Task: estimate the DFT-PBEsol result for neutral mercury on the zinc site (HgZn) (site 1 of 6) in trigonal ordered Hg0.25Zn0.75S (P3m1) (calculated in a cell of 48 atoms).
Answer: calculated largest eigenvalue gap in the neighborhood of the Fermi level 0.669 eV and calculated E_LUMO − E_HOMO 0.669 eV